Formula; Space group; System; Method; Remark; Result
FeRu3Al12; Amm2; -; B1WC; -; "onset of the high-absorption region (α ≥ 10/μm) 1.626 eV; spectral reflectance at 589 nm 44.37 %; index of refraction n for 589 nm light 4.655; k at 589 nm 1.220; index of refraction n for 193 nm light 1.680; k at 193 nm 2.826"
Th2N2S(11-20) surface; P-3m1; 15.9 Å thin film; HSE06 hybrid DFT; -; calculated energy gap 2.34 eV
Sc5SiS4(110) surface; I4/m; 17.5 Å thin film; r2SCAN meta-GGA; -; surface energy γ 0.91 J/m^2
NaBC; P6_3/mmc; -; DFT (PBEsol); -; E_form -0.03 eV atom⁻¹
Hg2Zn2SeTe3; P3m1; -; r²SCAN+D3(BJ); doubtful: it includes the strain energy of another functional's geometry; E_form -0.36 eV atom⁻¹
Hf4Cu4Ge2Si2BiSb3; Fmm2; -; LDA+SOC; -; electronic DOS in a window of about ±0.4 eV centered on the Fermi energy 0.261 states/eV per atom
V4Cr3(010) surface; Cm; 7.2 Å thin film; HSE06 hybrid DFT; -; calculated energy gap 0.00 eV
AuGa5Te8; P-42m; -; DFT (PBEsol); -; "calculated largest energy gap near the Fermi level 0.217 eV; calculated energy gap between occupied and unoccupied states 0.217 eV"
Al2Si2P3Br3; P31m; two-dimensional crystal, 1 ML; r²SCAN+D3(BJ); -; "average nearest-neighbor distance ⟨dNN⟩ 2.233 Å; thickness t measured between outermost atomic centres 3.911 Å; length of lattice vector a 6.522 Å"
W2Mo2Co(010) surface; Cm; 6.3 Å thin film; PET-OMat-S (machine-learned potential); -; surface energy γ 2.92 J/m^2
HfZr3C2N2; Pmm2; substitutional Mo impurity at the Zr site (site 3 of 3), substituted fraction x = 1/12; BLYP; -; electronic DOS in a window of about ±0.4 eV centered on the Fermi energy 0.266 states/eV per atom
PbSnSTe(010) surface; Cm; 8.6 Å thin film; HSE06 hybrid DFT; -; calculated minimum vertical band gap 1.494 eV
HgZn2S2Se(11-20) surface; P3m1; 6.0 Å thin film; SCAN+rVV10; doubtful: it includes the strain energy of another functional's geometry; surface energy γ 0.48 J/m^2
SrAuBi; P63/mmc; neutral Au vacancy, 24-atom cell, from the pure elements; PBEsol+D3; doubtful: it includes the strain energy of another functional's geometry; defect formation enthalpy ΔHf 0.82 eV
Hf2ZrIrAu2Al3; Amm2; -; optB86b-vdW; -; electronic DOS in a window of about ±0.4 eV centered on the Fermi energy 0.564 states/eV per atom
SrLaCuTe3; P-1; neutral Cu on the La site, 36-atom supercell; r2SCAN meta-GGA; -; "mean outward relaxation of the nearest neighbours around the defect -0.150 Å; largest displacement of a host atom 0.629 Å"